WC run on Al2BP2As (space group I-4m2), -1% uniaxial strain along [100] finished: calculated lowest direct bandgap = 0.709 eV
r2SCAN meta-GGA run on BaMg4Ga2Si (space group P4/mmm) finished: lattice parameter a = 4.609 Å, c = 9.008 Å, volumetric mass density = 3.489 g/cm³, average distance from each atom to its closest neighbor = 2.811 Å
HSE06 hybrid DFT run on ordered PtS1.5Se0.5 (space group Pm) finished: calculated band gap = 0.9 eV
GGA-PBEsol run on Al1 As1 Ga2 P2 (space group Cm), +0.8% uniaxial deformation along [100] (remark: doubtful) finished: static dielectric constant = 13
r2SCAN+SOC run on ZrV2C2 (space group R-3m), on the lattice of TaV2C2 finished: density of states within about 0.2 eV of the Fermi energy = 0.386 states/eV per atom
r2SCAN meta-GGA run on Hf2 N2 Se1 (space group Immm) finished: directional harmonic mean hole mass ⟨1/mh*⟩⁻¹ = 0.392 m0, ΔE relative to P63/mmc = 34.26 meV atom⁻¹
HSE06 hybrid DFT run on Cu2 S2 Se1 Si1 (space group Imm2) finished: calculated lowest direct bandgap = 1.364 eV
MACE-MPA-0 (machine-learned potential) run on C1 Ni1 Pt1 Y2 (space group P4/mmm) finished: atomic volume = 18 Å^3/atom
GGA-PBEsol run on Mg2Sc2Ir4B (space group I4/mmm) finished: bulk modulus K = 164 GPa
GGA-PBEsol run on Al1 Cu1 Ta1 (space group I4mm) finished: ρ0λ within the basal plane = 9.728 10⁻¹⁶ Ω m², bulk resistivity × MFP, c direction = 30.47 10⁻¹⁶ Ω m²
optPBE-vdW run on Ge2 Nb1 Ti2 Zr1 (space group P4mm) finished: ΔEf = -0.6 eV/atom
r2SCAN+rVV10 run on Ag2 Ge1 O1 Te2 (space group Cmc21) (remark: doubtful: the gap is so narrow that the bands may be inverted) finished: directional harmonic mean hole mass ⟨1/mh*⟩⁻¹ = 0.555 m0
r2SCAN meta-GGA run on TlCdRhCl6 (space group P312), +1% biaxial strain in the (10-10) plane finished: E_strain = 0.524 meV atom⁻¹, mean in-plane stress (negative in compression) = 0.293 GPa
HSE06 hybrid DFT run on Ca3GeO5 (space group P-43m) finished: calculated band gap = 4.1 eV
rVV10 run on ordered Hf0.5Ti0.5SeTe (space group Pm), +1.5% biaxial strain in (100), no Poisson relaxation finished: density of states within about 0.2 eV of the Fermi energy = 0.370 states/eV per atom, E_strain = 3.757 meV atom⁻¹, mean in-plane stress (negative in compression) = 1.522 GPa
GGA-PBEsol run on S2 Sb3 (space group R-3m) finished: lowest optical phonon frequency at Γ (imaginary shown as negative) = 40.30 cm⁻¹
r2SCAN meta-GGA run on barium zincate (BaZnO2) (space group Cmcm), biaxially strained by +3% in the (010) plane finished: longest center-to-vertex distance in the O coordination polyhedron = 2.038 Å, lattice strain perpendicular to the (010) planes = -2.123 %
GGA-PBEsol run on ScYPt2 (space group P4/mmm) (remark: without LO-TO splitting) finished: ω_max(Γ) = 258 cm⁻¹
PET-OMat-S (machine-learned potential) run on Ba1 Na2 S2 (space group I4/mmm) (remark: without LO-TO splitting) finished: ω_max(Γ) = 245 cm⁻¹
HSE06 hybrid DFT run on Sr1 Zn4 (space group I4/mmm) finished: atomic volume = 20 Å^3/atom
optB88-vdW run on Bi1 Sb1 Sn1 Te4 (space group R3m) finished: CBM effective mass = 0.14 m0
PET-OMat-S (machine-learned potential) run on Cr1 Ta5 (space group C2/m), -2% uniaxial deformation along [001] finished: atomic volume = 17 Å^3/atom
optB88-vdW run on AGSe (AgGaSe2) (space group Pmn21) finished: density of states within about 0.2 eV of the Fermi energy = 0.056 states/eV per atom
r2SCAN meta-GGA run on ordered AlP0.2As0.8 (space group I-4m2) finished: atomic volume = 22 Å^3/atom